Calculations on the 180° DW on (010) in o-HfO₂ (Pca21) (unflipped tetragonal pattern, half-cell-shifted polar layers, under 0% (a) and +3% (b) strain orthogonal to the polar axis) with LDA on r²SCAN+rVV10 geometries (remark: not checked against measurements) yield an areal energy density of the domain wall of 353 mJ/m² and a barrier for rigid one-step wall motion, O staying in its cation tetrahedron of 89.6 mJ/m².
With r²SCAN+rVV10, we obtain for the 180° DW on (101̄0) in wurtzite-type Al₀.₉₂₆Mg₀.₀₃₇Ti₀.₀₃₇N (IDB*-type inversion domain wall (zigzag), one random occupation of a 216-site cell) (remark: not checked against measurements) an areal energy density of the domain wall of 235 mJ/m² and an average domain wall migration barrier per unit area for a one-step advance of a flat wall of 482 mJ/m².
Calculations on the 180° DW on (112̄0) in wurtzite-type Ga₀.₈₁₇Sc₀.₁₈₃N (armchair domain wall, single random-alloy snapshot (240 sites)) with r²SCAN+rVV10 (remark: not checked against measurements) yield an areal energy density of the domain wall of 319 mJ/m² and an average domain wall migration barrier per unit area for a one-step advance of a flat wall of 253 mJ/m².
Calculations on the (100) 180° domain wall in tetragonal PbTi₀.₈₃₃Hf₀.₁₆₇O₃ (one random 180-site configuration) with LDA on r²SCAN+rVV10 geometries (remark: not checked against measurements) yield an areal energy density of the domain wall of 165 mJ/m².
Calculations on the 180° DW on (314̄0) in wurtzite-type BeO (IDB* model, kink interval 3½ cells, step mechanism: kink motion, biaxial strain (in the plane perpendicular to the polarization axis): -2%) with HSE06 on r²SCAN+rVV10 geometries (remark: not checked against measurements) yield an areal energy density of the domain wall of 249.5 mJ/m² and a domain-wall migration barrier per unit area of 161.0 mJ/m².
With r²SCAN on r²SCAN+rVV10 geometries, we obtain for the 180° DW on (010) in o-Hf₀.₇₅₀Ti₀.₂₅₀O₂ (Pca21) (tetragonal mode unchanged in sign across the wall, no offset between polar layers, one random occupation of a 216-site cell) (remark: not checked against measurements) an areal energy density of the domain wall of 410 mJ/m² and a mean barrier for the wall to move one step, held flat (with oxygen staying in its cation tetrahedron) of 218 mJ/m².
Calculations on the 180° DW on (101̄0) in wurtzite-type CuBr (zigzag 180° wall with IDB* atomic structure, +3% biaxial strain ⊥ P_s) with DFT-PBEsol (remark: not checked against measurements) yield an areal energy density of the domain wall of 7.6 mJ/m², a domain-wall migration barrier per unit area of 81.8 mJ/m² and a ΔP (across the wall) of 54.2 μC cm⁻².
Calculations on the 180° DW on (112̄0) in wurtzite-type Al₀.₉₁₇Mg₀.₀₄₂Zr₀.₀₄₂N (armchair domain wall, single random-alloy snapshot (240 sites)) with r²SCAN+rVV10 (remark: not checked against measurements) yield an areal energy density of the domain wall of 270 mJ/m² and an average domain wall migration barrier per unit area for a one-step advance of a flat wall of 286 mJ/m².
Calculations on the 180° DW on (213̄0) in wurtzite-type Al₀.₈₃₃Y₀.₁₆₇N (IDB* model, kink interval 2½ cells, step mechanism: kink motion, random configurations: 1, sites: 216) with PBEsol on r²SCAN+rVV10 geometries (remark: not checked against measurements; a lower form on the path isn't counted) yield an areal energy density of the domain wall of 225 mJ/m².
With HSE06 on r²SCAN+rVV10 geometries, we obtain for the 180° DW on (010) in o-ZrO₂ (Pca21) (half-unit-cell shift of the polar layers, tetragonal pattern preserved, -3% biaxial strain transverse to the polar axis) (remark: not checked against measurements) an areal energy density of the domain wall of 296 mJ/m² and a barrier for rigid one-step wall motion, O staying in its cation tetrahedron of 18.4 mJ/m².
Calculations on the 180° domain wall on (31-40) in wurtzite MgTe (an IDB* with a kink every 3½ cells, whose step moves those kinks, at -3% biaxial strain across the polar axis) with DFT-PBEsol (remark: not checked against measurements) yield an areal energy density of the domain wall of 92.3 mJ/m², a domain-wall migration barrier per unit area of 48.2 mJ/m² and a ΔP (across the wall) of 95.7 μC cm⁻².
Calculations on the 180° DW on (112̄0) in wurtzite-type Al₀.₇₅₀Sc₀.₂₅₀N (armchair domain wall, single random-alloy snapshot (240 sites)) with LDA on r²SCAN+rVV10 geometries (remark: not checked against measurements) yield an areal energy density of the domain wall of 242 mJ/m² and an average domain wall migration barrier per unit area for a one-step advance of a flat wall of 187 mJ/m².
Calculations on the 180° domain wall on (010) in polar orthorhombic (Pca21) Hf0.75Zr0.25O2 (with the tetragonal pattern reversed and the polar layers in register, which is locally Pbca, cations ordered with one Zr in each 12-atom cell) with DFT (r2SCAN) (remark: not checked against measurements) yield an areal energy density of the domain wall of -23.2 mJ/m², a barrier for the whole domain wall to move one step, with oxygen crossing the cation plane of 244.0 mJ/m² and a wall polarization change ΔP, with oxygen crossing the cation layer of 137.8 μC cm⁻².
With HSE06 on r²SCAN+rVV10 geometries, we obtain for the 180° domain wall on (21-30) in wurtzite Ga0.815Sc0.185N (an IDB* with a kink every 2½ cells, whose step moves those kinks, one random arrangement of 216 sites) (remark: not checked against measurements) an areal energy density of the domain wall of 268 mJ/m².
With PBEsol on r²SCAN+rVV10 geometries, we obtain for the 180° DW on (112̄0) in wurtzite-type Al₀.₈₇₅La₀.₁₂₅N (armchair domain wall, single random-alloy snapshot (240 sites)) (remark: not checked against measurements) an areal energy density of the domain wall of 249 mJ/m² and an average domain wall migration barrier per unit area for a one-step advance of a flat wall of 235 mJ/m².
Calculations on the 180° domain wall on (10-10) in wurtzite Ga0.917In0.083N (the zigzag inversion boundary IDB*, one random arrangement of 216 sites) with PBEsol on r²SCAN+rVV10 geometries (remark: not checked against measurements) yield an areal energy density of the domain wall of 296 mJ/m² and an average domain wall migration barrier per unit area for a one-step advance of a flat wall of 546 mJ/m².
With r²SCAN+rVV10, we obtain for the 180° DW on (101̄0) in wurtzite-type Al₀.₅₈₃Y₀.₄₁₇N (IDB*-type inversion domain wall (zigzag), one random occupation of a 216-site cell) (remark: not checked against measurements; the walls aren't all flat) an areal energy density of the domain wall of 98 mJ/m² and an average domain wall migration barrier per unit area for a one-step advance of a flat wall of 251 mJ/m².
With DFT-PBEsol, we obtain for the 180° domain wall on (10-10) in wurtzite BN (the zigzag inversion boundary IDB*, at -2% biaxial strain across the polar axis) (remark: not checked against measurements) an areal energy density of the domain wall of 902.2 mJ/m² and a ΔP (across the wall) of 441.7 μC cm⁻².
Calculations on the 180° (112̄0) wall in R3c-structured LiNbO₃ (Y domain wall, ε_xx = ε_yy = +2% with z along the polar axis) with HSE06 on r²SCAN+rVV10 geometries (remark: not checked against measurements) yield an areal energy density of the domain wall of 180.5 mJ/m² and a domain-wall migration barrier per unit area of 32.4 mJ/m².
Calculations on the 180° DW on (112̄0) in wurtzite-type ZnO ({11-20} inversion domain boundary, biaxially strained by +5% in the plane normal to [0001]) with LDA on r²SCAN+rVV10 geometries (remark: not checked against measurements) yield an areal energy density of the domain wall of 139.8 mJ/m² and a domain-wall migration barrier per unit area of 56.7 mJ/m².
Calculations on the 180° domain wall on (11-20) in wurtzite GaN (the armchair inversion boundary, at -1% biaxial strain across the polar axis) with LDA on r²SCAN+rVV10 geometries (remark: not checked against measurements) yield an areal energy density of the domain wall of 432 mJ/m² and a domain-wall migration barrier per unit area of 351.5 mJ/m².
Calculations on the 180° domain wall on (11-20) in R3c LiNb0.136Ta0.864O3 (the Y wall, one random arrangement of 220 sites) with HSE06 on r²SCAN+rVV10 geometries (remark: not checked against measurements) yield an areal energy density of the domain wall of 83 mJ/m² and an average domain wall migration barrier per unit area for a one-step advance of a flat wall of 22 mJ/m².
With r²SCAN+rVV10, we obtain for the (100) 180° domain wall in tetragonal PbTi₀.₆₆₇Hf₀.₃₃₃O₃ (one random 180-site configuration) (remark: not checked against measurements; the walls aren't all flat) an areal energy density of the domain wall of 124 mJ/m².
With HSE06 on r²SCAN+rVV10 geometries, we obtain for the 180° DW on (112̄0) in wurtzite-type Al₀.₈₇₅Sc₀.₁₂₅N (armchair domain wall, single random-alloy snapshot (240 sites)) (remark: not checked against measurements) an areal energy density of the domain wall of 254 mJ/m² and an average domain wall migration barrier per unit area for a one-step advance of a flat wall of 266 mJ/m².
With PBEsol on r²SCAN+rVV10 geometries, we obtain for the 180° DW on (112̄0) in wurtzite-type Al₀.₅₀₀Mg₀.₂₅₀Ti₀.₂₅₀N (armchair domain wall, single random-alloy snapshot (240 sites)) (remark: not checked against measurements) an areal energy density of the domain wall of 197 mJ/m² and an average domain wall migration barrier per unit area for a one-step advance of a flat wall of 140 mJ/m².
With HSE06 on r²SCAN+rVV10 geometries, we obtain for the 180° DW on (010) in o-Hf₀.₉₁₇Y₀.₀₄₂Nb₀.₀₄₂O₂ (Pca21) (tetragonal mode unchanged in sign across the wall, no offset between polar layers, one random occupation of a 216-site cell) (remark: not checked against measurements; the walls aren't all flat) an areal energy density of the domain wall of 304 mJ/m² and a mean barrier for the wall to move one step, held flat (with oxygen staying in its cation tetrahedron) of 80 mJ/m².
Calculations on the (110) 180° domain wall in tetragonal PbTiO₃ (+1% epitaxial strain, polar axis along the film normal) with DFT (r2SCAN) (remark: not checked against measurements) yield an areal energy density of the domain wall of 234.1 mJ/m², a domain-wall migration barrier per unit area of 231.2 mJ/m² and a ΔP (across the wall) of 217.9 μC cm⁻².
With r²SCAN+rVV10, we obtain for the 180° domain wall on (11-20) in wurtzite Ga0.875Sc0.125N (the armchair inversion boundary, one random arrangement of 240 sites) (remark: not checked against measurements) an areal energy density of the domain wall of 341 mJ/m² and an average domain wall migration barrier per unit area for a one-step advance of a flat wall of 275 mJ/m².
With LDA on r²SCAN+rVV10 geometries, we obtain for the 180° domain wall on (10-10) in wurtzite Al0.417In0.583N (the zigzag inversion boundary IDB*, one random arrangement of 216 sites) (remark: not checked against measurements) an areal energy density of the domain wall of 255 mJ/m².
Calculations on the 180° DW on (101̄0) in wurtzite-type Al₀.₃₃₃Sc₀.₃₃₃Ga₀.₃₃₃N (IDB*-type inversion domain wall (zigzag), one random occupation of a 216-site cell) with r²SCAN on r²SCAN+rVV10 geometries (remark: not checked against measurements) yield an areal energy density of the domain wall of 197 mJ/m² and an average domain wall migration barrier per unit area for a one-step advance of a flat wall of 357 mJ/m².
With r²SCAN+rVV10, we obtain for the 180° DW on (112̄0) in wurtzite-type Al₀.₇₅₀Gd₀.₂₅₀N (armchair domain wall, single random-alloy snapshot (240 sites)) (remark: not checked against measurements) an areal energy density of the domain wall of 242 mJ/m² and an average domain wall migration barrier per unit area for a one-step advance of a flat wall of 182 mJ/m².
Calculations on the 180° DW on (101̄0) in wurtzite-type Al₀.₈₃₃Zn₀.₀₈₃Ti₀.₀₈₃N (IDB*-type inversion domain wall (zigzag), one random occupation of a 216-site cell) with HSE06 on r²SCAN+rVV10 geometries (remark: not checked against measurements) yield an areal energy density of the domain wall of 223 mJ/m² and an average domain wall migration barrier per unit area for a one-step advance of a flat wall of 390 mJ/m².